[LAK on r2SCAN geometries] amorphous InGaZnO4, In atom (bonded to 6 O; 3.87 Å from the defect) at interstitial H (charge -1; as H on metal; nearest metals Zn at 1.6 Å, In at 2.1 Å, Zn at 2.8 Å, In at 3.0 Å and Ga at 3.3 Å) (remark: such values missed their lab check, which had only other elements; a learned potential made the glass; usually not the lowest form at this charge): QCC C_Q for In-115 = 286 MHz